{"formula": "Mg3Rh4Pd2Ga2Sb(001)", "sg": "I4/mmm, No. 139", "xc": "learned potential, on a structure that it relaxed and DFT didn't", "adsorption energy of Cl by a learned potential, on a structure that it relaxed and DFT didn't [eV]": -0.70}